* magnesium volume diffusion in crystalline fcc iridium: DFT-PBEsol (remark: the same calculation in r2SCAN missed its lab check) sum of migration energy and any defect formation energy 4.59 eV
* Ni(dmap)2 adsorbed on Ni/Si-terminated NiSi(010) (axes b < a < c), dmap: 1-dimethylamino-2-propoxide: detailed balance with unit sticking on rev-vdW-DF2 (remark: this method missed its lab check on binding energies; some starts fell apart, so it may be short-lived) log10(k_des/s⁻¹) at 200 °C -20.9, log10(k_des/s⁻¹) at 300 °C -14.2, log10(k_des/s⁻¹) at 400 °C -9.5
* monoclinic HfO2 (P21/c), In on Hf's site next to S on O's site, charge +1, on the O site with 3 Hf at 2.04 to 2.14 Å, atom: O with 1 S at 1.71 Å, 2 Hf at 2.13 to 2.19 Å and 1 In at 2.47 Å, 1.7 Å from the defect: PBEsol ΔSCF on r2SCAN geometries (remark: such values missed their lab check) O 1s BE shift referenced to the same crystallographic site in the pristine host 1.89 eV, O 1s core-level binding energy shift relative to the average over O sites in the perfect crystal 1.65 eV
* amorphous Ga-Zn oxide (Ga:Zn = 2:1), Ga atom (bonded to 6 O; to 5 O without the defect; 3.68 Å from the defect) at an O vacancy (charge +2; the missing O was bonded to 2 Ga and 1 Zn; nearest metals Zn at 1.7 Å, Ga at 2.2 Å, Ga at 2.6 Å, Ga at 3.1 Å and Zn at 3.1 Å): DFT-r2SCAN (remark: such values missed their lab check; a learned potential made the glass; includes a lasting rearrangement of the glass) quadrupole interaction constant C_Q of the ⁷¹Ga nucleus 26.0 MHz, quadrupole asymmetry parameter η 0.45
* H-Ge(110) surface with each top Ge atom singly terminated, etch step (*Ge)(*GeH)2GeF + HF(g) → (*GeH)2GeF2 + *GeH (HF breaking the Ge-Ge back bond), periodic slab with a lateral area of 1.36 nm²: transition-state theory on rev-vdW-DF2//r2SCAN+rVV10 (remark: r2SCAN+rVV10 missed its lab check on barriers) log10 reaction rate (s⁻¹ per free site, from gas, 1 Torr, 25 °C) -17.4, log10 reaction rate (s⁻¹ per free site, from gas, 1 Torr, 250 °C) -8.5, log10 reaction rate (s⁻¹ per free site, from gas, 1 Torr, 600 °C) -3.8, log10 of the forward rate constant (s⁻¹) at 25 °C, starting from the adsorbed reactant -13.7, log10 of the forward rate constant (s⁻¹) at 250 °C, starting from the adsorbed reactant -2.4, log10 of the forward rate constant (s⁻¹) at 600 °C, starting from the adsorbed reactant 3.6
* Fe_4 cluster on monolayer MoTe2, lowest-energy isomer identified, without surface reaction: r2SCAN+rVV10 (remark: this method missed its lab check; rests on an intact structure that is metastable against reacting with the surface) ΔE per atom relative to bulk metal 2.37 eV, E_b = (E_slab + n E_atom − E_cluster/slab)/n 2.51 eV, E_frag (2 + 2 atoms, fragments adsorbed) 0.38 eV
* GaN, fluorine–vacancy complex (F_{i}–v_{Ga}), spin magnetic moments of 0 and 1 μB in charge states -2 and -3, respectively: HISS (remark: a lower electronic state was found; one charge is never the lowest (negative U); such values missed their lab check) vertical defect-to-conduction-band transition energy, initial charge -3 3.86 eV, photon energy of vertical emission on hole capture at charge -3, if radiative 0.20 eV
* 3C-SiC (F-43m), V on C's site, charge +1, 2 unpaired electrons, V relaxed off the site, like an interstitial beside a vacancy, no free-carrier scattering, 1e20 defects/cm³: PBEsol (partly with r2SCAN force constants) + T-matrix and Boltzmann transport (remark: the same calculation in r2SCAN missed its lab check on dopants that give free carriers; leaves out scattering by the defect's spin or reorientation; sensitive to a small gap between the defect's levels) average phonon-defect scattering rate at 2 THz due to the mass difference only 0.16 ns⁻¹, average phonon-defect scattering rate at 3 THz due to the mass difference only 0.99 ns⁻¹, average phonon-defect scattering rate at 4 THz due to the mass difference only 4.2 ns⁻¹, average phonon-defect scattering rate at 6 THz due to the mass difference only 55 ns⁻¹, average phonon-defect scattering rate at 8 THz due to the mass difference only 89 ns⁻¹, average phonon-defect scattering rate at 12 THz due to the mass difference only 42 ns⁻¹
* surface reaction HCOOH(ad) → HCOO(ad) + H(ad) on ethylbenzene-modified Mo(321) (1.2 molecules nm⁻²), 1.67 nm² cell, PhEt: ethylbenzene: harmonic transition-state theory on r2SCAN+rVV10//rev-vdW-DF2 (remark: the same calculation in rev-vdW-DF2 missed its lab check on clean surfaces' barriers) log10 of the forward rate coefficient in s⁻¹ at 200 °C 8.4, log10 of the forward rate coefficient in s⁻¹ at 300 °C 9.2, log10 of the forward rate coefficient in s⁻¹ at 400 °C 9.7, log10 of the reverse reaction rate per site in s⁻¹ at unit coverages and 300 °C -4.3
* clean Si(001)-2×1, band of the bend of SiH bonded to three Si (2 modes per cell) at the reacting site after the step Ge2H6(g) → Ge2H5* + H* (at neighbouring atoms of two dimers in one row (bare Si and bare Ge)), 2.4 nm² cell: r2SCAN+rVV10 (remark: the product may have lower forms) harmonic wavenumber of the lowest mode in the band 618 1/cm, ω_harm (highest mode of the band) 635 1/cm
* gas-phase dissociative electron attachment e⁻ + InMe2(NEtMe) → InMe(NEtMe)⁻ + CH3: CCSD(T)//ωB97X-D3(BJ) (remark: not checked against measurements) minimum energy thermochemically required for the reaction at 0 K 1.07 eV
* cleavage of the SiH-Si backbond by OH⁻ in water at a corner of the H-capped Si10 cage model of Si(111), 1 M etchant, 3 more waters treated explicitly, associative channel: ωB97M-V/C-PCM//B3LYP-D4 (remark: this method missed its lab check) Δ‡G at 25 °C (greatest increase from the reactants or any preceding local minimum) 54.5 kJ/mol, log10 of the Eyring rate constant per bond (s⁻¹) at 25 °C and 1 M etchant 3.3
* anatase TiO2(001) surface hydroxylated with 4.7 singly coordinated (terminal) OH per nm², reaction O-H* + O-Ti(OEt)3* → (O)2Ti(OEt)2* + EtOH (later ligand exchange; following O-H* + Ti(OEt)4 → O-Ti(OEt)3* + EtOH; the grafted Ti is bonded to one O and one OH of the surface), 1.28 nm² slab cell: r2SCAN+rVV10 (remark: this method missed its lab check on barriers; a higher saddle may lie on the way; a lower path may exist) ΔE‡ 0.86 eV, E_b,rev referenced to the adsorbed products 0.44 eV, overall reaction barrier, maximum energy rise from any state to a subsequent state, including product desorption 1.09 eV
* antipolar Pbca phase of ZrO2 with Nd substituted on 6.25% of the cation sites and 1.56% of the O sites vacant for charge compensation, epitaxially strained to the (111) plane of the polar phase at +2% biaxial strain, in its own lowest-energy orientation, single Zr30Nd2O63 SQS: DFT-r2SCAN (remark: not checked against measurements) ΔE relative to the polar Pca2_1 film -0.7 meV per formula unit
* cubic RuSi (No. 221), zinc diffusing by the vacancy mechanism, occupying the Si lattice site, associated with a missing Si atom: RPBE on r2SCAN geometries (remark: the same calculation in r2SCAN missed its lab check; may not be converged with the cell's size) diffusion activation energy at constant vacancy concentration 1.95 eV
* c-BN, hydrogen–carbon complex (H_{i}–C_{B}), charge -2, C1 but nearly Cs symmetry, atom: the defect's H, with 1 C as neighbours: DFT-r2SCAN highest local vibrational mode (LVM) frequency with only this atom allowed to move 3405 1/cm, single-atom vibrational frequency along the axis of intermediate stiffness with all other atoms frozen 1574 1/cm, lowest vibrational wavenumber from the single-atom partial Hessian (all other atoms frozen) 1370 1/cm
* a-In–Ga–Zn–O with cation ratio In:Ga:Zn = 4:1:1, In atom (bonded to 6 O; 2.48 Å from the defect) at interstitial H (charge -1; as a hydroxyl; nearest metals Zn at 2.5 Å, In at 2.5 Å, In at 2.7 Å, In at 2.8 Å and In at 3.0 Å): DFT-r2SCAN (remark: not checked against measurements; a learned potential made the glass; metals trap two of the electrons, and in HSE06 such forms are almost never as stable as charge +1; includes a lasting rearrangement of the glass; without the cell's charged background, about 0.2 eV higher per unit of positive charge; with the core hole its sign may differ) initial-state chemical shift of the In 1s binding energy from its mean in the defect-free film -0.05 eV, In 1s binding energy shift in the initial-state approximation, relative to the same atom without the defect -0.02 eV
* gaseous Ru(dmbd)(CO)2, name: dicarbonyl(2,3-dimethylbutadiene)ruthenium: G0W0@ωB97X-D3(BJ)//ωB97X-D3(BJ) (remark: not checked against measurements) negative of the energy of occupied level 13 relative to vacuum, counted from the highest, degenerate levels grouped 15.3 eV, negative of the energy of occupied level 14 relative to vacuum, counted from the highest, degenerate levels grouped 15.5 eV, negative of the energy of occupied level 15 relative to vacuum, counted from the highest, degenerate levels grouped 16.3 eV, negative of the energy of occupied level 16 relative to vacuum, counted from the highest, degenerate levels grouped 16.8 eV, negative of the energy of occupied level 17 relative to vacuum, counted from the highest, degenerate levels grouped 18.3 eV, negative of the energy of occupied level 18 relative to vacuum, counted from the highest, degenerate levels grouped 20.1 eV
* gaseous Sb(OH)(OiPr)2, name: hydroxodiisopropoxoantimony: ωB97M-V//ωB97X-D3(BJ) O 2p AO contribution to the ionized MO (vertical ionization) 56 %, Sb 5p AO contribution to the ionized MO (vertical ionization) 14 %, C 2p AO contribution to the ionized MO (vertical ionization) 12 %, Sb 5s AO contribution to the ionized MO (vertical ionization) 11 %, root-mean-square radius of the orbital emptied on vertical ionisation 2.1 Å
* Si2N2O (amorphous, surface groups per nm²: 1.7 NH2, 3.4 OH, 3.4 NH), etch step (*O)SiF3 + HCl(g) → *OH + SiClF3(g) (HCl breaking the last Si-O back bond; once the site has reacted with 2 HF; the site also has a dative bond to *NH2), Si site (starting bonds F 1.64, F 1.64, F 1.67, N 1.75, O 1.77 Å) whose 1.77 Å bond is broken, cell area 1.18 nm²: r2SCAN+rVV10 (remark: one patch of a glass that a learned potential made; one site of one small amorphous model; the reference surface relaxed to a lower form; the surface is metastable, as it has a lower form) Si-Cl distance at the transition state (a bond that the reaction forms) 2.64 Å, O-H distance at the transition state (a bond that the reaction forms) 1.37 Å, scissile Cl–H bond length in the transition structure 1.51 Å, scissile Si–O bond length in the transition structure 1.95 Å, scissile Si–N bond length in the transition structure 1.73 Å, lower-bound value of the transition structure's imaginary frequency 798 1/cm
* second transition state in the aqueous cleavage of the Si-O bond of Si(OH)3-OB(OH)2 (a cluster model of borosilicate glass) by HO2⁻ (keeping its O-O bond), 3 further explicit waters, etchant at 1 mol/L, associative path; at this point: Si-O breaks and H transfer: ωB97M-V/SMD//B3LYP-D4 Wiberg index of the scissile Si–O bond to the leaving group 0.14, IAO-derived charge of the silicon center 1.91 e, q_IAO(leaving O) -0.89 e
* clean C54 TiSi2(001) surface, surface Ti atom (bonded to 8 Si, and to F of the adsorbate; 0.1 Å above the adsorbate-free surface's top heavy atom; one of 2 alike) beside intact adsorbed TiF4, θ = 0.64 nm⁻²: RPBE ΔSCF on r2SCAN+rVV10 geometries (remark: its lab check passed, but had no case like this; the thin slab distorts; the surface is metastable, as it has a lower form) Ti 2p3/2 binding energy shift relative to the substrate peak 0.86 eV
* Hf0.5Zr0.5O2 with the tetragonal P42/nmc structure, epitaxially strained to the (011) plane of the polar phase at 0% biaxial strain, in its own lowest-energy orientation, single Hf16Zr16O64 SQS: r2SCAN+rVV10 mean bond length at Hf sites 2.134 Å
* ordered Hf0.5Zr0.5O2 (No. 7), titanium–carbon complex (Ti_{Hf}–C_{O}), polar orthorhombic phase, Hf and Zr in alternate (001) planes, charge -2, on the O site with 2 Hf at 2.12 to 2.24 Å and 2 Zr at 2.15 to 2.26 Å, atom: Ti with 1 C at 1.88 Å and 6 O at 2.03 to 2.40 Å, part of the defect: HSE06 ΔSCF on r2SCAN geometries (remark: such values missed their lab check, which had only other elements) Ti 2p core-level shift with respect to Ti_Hf in the 0 charge state -2.55 eV
* zero-bias MIM junction of FE Hf0.5Zr0.5O2(001) (Pca2_1) with Hf(0001) on both sides, 8 cation layers, ordered alloy, hcp Hf strained to match the film, abrupt interfaces, single domain, polarization referenced to cubic fluorite: RPBE on r2SCAN+rVV10 geometries (remark: not checked against measurements; the electrode is strained by up to 5.1%) internal electric field along the film normal (positive along the polarization) 3.1 MV/cm
* monolayer SnSe2 on a polar monolayer of CuInP2Se6, √3×√3 on 1×1 cells, rotated by 30°, the polar layer strained to fit, the polar layer's dipole towards SnSe2, which lies on its side with the Cu: rev-vdW-DF2 (remark: not checked against measurements; sensitive to the choice of valence shells) interlayer BE 18.47 meV/Å^2, interlayer gap Δz between the interfacial atomic planes 3.040 Å
* the aqueous cleavage of the Si-N bond of Si(NHSiH3)2(OH)-NHSiH3 (a cluster model of silicon nitride) by water (helped by H2SO4), 3 further explicit waters, etchant at 1 mol/L, its parts already together, associative path: ωB97M-V/C-PCM//B3LYP-D4 (remark: this method missed its lab check) G_rel of the reactant complex (RC) at 25 °C, with the infinitely separated reactants set to zero 1.9 kJ/mol
* defect-free single crystal of face-centered cubic Cu, tension normal to (22-1) at 0 K, lateral lattice fixed, no shear, smallest cell so no slip is possible, tensile stress positive: DFT-PBEsol axial stress at an applied strain of 30% 23.7 GPa, axial stress at an applied strain of 33% 23.1 GPa
* trigonal Ta2N (No. 164): RPBE on rescaled r2SCAN geometries bulk N(E_F) 0.400 states/(eV atom)
* cubic ordered Mg0.25Zn0.75Se (No. 215), erbium substituting for magnesium, ordered phase of the alloy: DD-RSH-CAM closest erbium–selenium distance, charge state +1 2.68 Å, Er dopant offset from the lattice site at q = +1 0.01 Å
* ZnO, hydrogen–fluorine complex (H_{i}–F_{O}), spin magnetic moments of 1 and 0 μB in charge states +1 and 0, respectively: HSE06 + one-dimensional multiphonon theory (remark: one charge is never the lowest (negative U); the pair isn't bound at some charges; one vibration describes it poorly; near or past the s-wave limit, so it only shows fast capture; such values missed their lab check badly, and real capture can be far faster) direct NMP electron capture cross section, 300 K, charge state +1 1.3e-12 cm², direct NMP electron capture cross section, 150 K, charge state +1 2.6e-12 cm², direct NMP electron capture cross section, 450 K, charge state +1 8.2e-13 cm², electron capture coefficient C_n at room temperature by direct multiphonon capture, initial charge state +1 3.1e-05 cm³/s, local Arrhenius activation energy of the electron-capture cross-section σ_n at about 300 K, trap charge +1 before capture -0.03 eV
* amorphous In-Zn oxide (In:Zn = 1:1), In atom (bonded to 5 O; 2.84 Å from the defect) at interstitial H (charge +1; as a hydroxyl; nearest metals In at 2.6 Å, In at 2.7 Å, In at 2.7 Å, In at 2.8 Å and In at 2.9 Å): DFT-r2SCAN (remark: such values missed their lab check, which had only other elements; a learned potential made the glass) ¹¹⁵In quadrupole coupling C_Q (eQV_zz/h) -239 MHz, quadrupole asymmetry parameter η 0.80